Task: estimate the PBEsol result for L12 Rh3Ti.
Answer: DOS near E_F (about ±0.2 eV) 0.931 states/eV per atom, average electron speed at the Fermi level 4.037 10⁵ m/s, polarization-averaged intraband plasma energy 6.154 eV and ρ_0λ averaged over transport directions 6.856 10⁻¹⁶ Ω m²